Computed values

We ran DFT (r2SCAN) on Ca4SiN4(100) surface [P21/c] (Ca termination above N) and found that its γ_surf is 1.2 J m⁻².